ωB97M-V//r²SCAN+rVV10 gives the reaction Li* + F* + Zn(C2H5)2(g) → Li vacancy + Li(C2H5)(g) + ZnF(C2H5)(g) at a top Li atom (originally bonded to 5 F) on LiF surface with (100) orientation (A = 1.18 nm² per surface cell) (remark: r2SCAN+rVV10 missed its lab check on which materials etch) an overall reaction energy per removed atom of 5.58 eV. transition-state theory on r²SCAN+rVV10 gives the reaction Mo(MeCp)(CO)2(NO) → Mo(MeCp)(CO)2(NO)* (between the inhibitors; Mo(MeCp)(CO)2(NO) = dicarbonyl(methylcyclopentadienyl)(nitrosyl)molybdenum) at a full inhibitor layer of acetylacetone (enol) (bound by Hacac → C5H7O2* + ½ H2; 3.4 per nm²), less one molecule per cell, on clean TiN (100) facet (lateral cell area 1.78 nm², under 10 Pa of gas) (remark: not checked against measurements; from a constrained structure, not a true saddle; the top may be a constrained point on the way into the layer; with estimated vibrations) a log10 of the site-normalized net reaction rate in s⁻¹ at 150 °C, with competing channels neglected of -2.0, a log10 of the site-normalized net reaction rate in s⁻¹ at 250 °C, with competing channels neglected of -2.2 and a log10 of the site-normalized net reaction rate in s⁻¹ at 350 °C, with competing channels neglected of -2.3. r²SCAN+rVV10 predicts that atomic F adsorbed on hydroxylated α-Al2O3(1-102), with 4.1 terminal OH and 4.1 bridging OH per nm² (θ = 0.82 nm⁻²) (remark: a bond of the surface opens) has a shortest F-Al bond length between adsorbate and surface of 1.73 Å and an O-H(surf)···F hydrogen bond length (shortest, H···F) of 1.91 Å. r²SCAN+rVV10 predicts that the band of the C-H stretch of CH2 bonded to C and N (the lower in wavenumber of 2 such; 2 modes per cell) at the reacting site after the step Hf(NEtMe)4 → Hf(NEtMe)3* + NEtMe* on bare α-quartz SiO2(0001), closed by siloxane bridges (A<sub>cell</sub> = 1.4 nm²) (remark: such values missed their lab check in r2SCAN+rVV10; the product may have lower forms) has a lowest harmonic frequency in the band of 2896 1/cm and an upper end of the band's harmonic frequency range of 2924 1/cm. RPBE//rev-vdW-DF2 predicts that the reaction Ru(chd)(CO)* → Ru(chd)* + CO* on Ru(0001) (chd: 1,3-cyclohexadiene) (remark: this method puts whole depositions too far uphill) has a surface reaction energy ΔE, each adsorbate in its own cell of -0.87 eV. r²SCAN+rVV10 gives Ti on Hf's site in free-standing monolayer 1T-HfS2 (remark: a lower bound, as the guest's own compounds aren't counted; not checked against measurements) an E<sub>f</sub>(q = 0), Hf-rich, μ_Ti = μ(hcp Ti) of 1.03 eV and an E<sub>f</sub>(q = 0), S-rich, μ_Ti = μ(hcp Ti) of -4.17 eV. r²SCAN+rVV10 predicts that dicobalt hexacarbonyl tert-butylacetylene adsorbed on bare anatase TiO2(101) (undissociated, 0.52 molecules/nm²) has a deformation energy of the substrate of 0.07 eV, a deformation energy of the adsorbate of 0.21 eV, an interaction energy of adsorbate and substrate frozen in their adsorbed geometries of -1.54 eV and a change in nonlocal dispersion energy on adsorption of -0.81 eV. HSE06 on r²SCAN geometries predicts that an In atom (bonded to 4 O; to 5 O without the defect; 2.57 Å from the defect) at an O vacancy (charge +2; the missing O was bonded to 3 In and 1 Ga; nearest metals In at 1.7 Å, Ga at 2.5 Å, In at 2.5 Å, In at 2.6 Å and Zn at 3.0 Å) in a-InGaZnO<sub>4</sub> (low density, 5.53 g/cc) (remark: such values missed their lab check, which had only other elements; a learned potential made the glass; includes a lasting rearrangement of the glass) has a quadrupole coupling constant C_Q of ¹¹⁵In of 241 MHz. DD-PBE0 predicts that vacant O site in amorphous In–Ga–Zn oxide (In:Ga:Zn = 2:1:2) (N = 161 atoms, sample 3, E<sub>F</sub> − E<sub>CBM</sub> = 0, with respect to ½O<sub>2</sub>) (remark: a learned potential made the glass; not checked against measurements) has an E<sub>f</sub> + E<sub>m</sub> (lowest formation energy, long-range migration barrier), q = +2 of 4.01 eV. HSE gives a Cr substitutional on Si (Cr<sub>Si</sub>) in beta-silicon nitride (charge -1, spin 3/2, about Cs symmetry, nucleus: Si with 4 N at 1.68 to 1.74 Å, 3.1 Å from the atom with the most spin) a Voronoi spin population of the atom of 0.011 electrons, a s-orbital spin population in the atom's PAW sphere of 0.002 electrons, a p-projected spin magnetization within the atom's PAW sphere of 0.004 electrons and a d-projected spin magnetization within the atom's PAW sphere of 0.003 electrons. r²SCAN+rVV10 gives a free-standing rhombohedral (R3) HfO<sub>2</sub>(111) slab with 8 cation layers (hkl for a 5.1 × 5.1 × 5.1 Å cell, adsorbate-free, P+ and P− faces assigned as cut) (remark: not checked against measurements; the film left that phase as it relaxed, and what it became depends on the search; the k-mesh can miss a band edge) an ionisation potential at the positive polar surface of 3.59 eV, an ionization potential (IP) of the negative polar face of 7.29 eV, an electron affinity of the positive polar surface of 2.14 eV, an EA (negative polar face) of 5.83 eV and a theoretical E<sub>g</sub> (counting any surface states) of 1.46 eV. r²SCAN ΔSCF on r²SCAN+rVV10 geometries predicts that a C atom (in CH3; bonded to 3 H, and to 2 Ru of the surface) of reacted AlMe2(OiPr) (split into C4H10AlO (on Al and Ru) and CH3 (on Ru)) on clean (110)-oriented RuAl surface (θ = 1.00 nm⁻²) (remark: not checked against measurements; other products may be lower) has a C 1s binding energy plus adsorbate-free surface work function, minus the 1s binding energy of C bonded to 3 H and Al in gaseous dimethylaluminium isopropoxide of -0.89 eV, an initial-state part of the C 1s shift (relative to C bonded to 3 H and Al in gaseous AlMe2(OiPr), after adding the adsorbate-free surface's work function) of 2.30 eV and a final-state (screening) part of the C 1s shift (relative to C bonded to 3 H and Al in gaseous AlMe2(OiPr), after adding the adsorbate-free surface's work function) of -3.19 eV.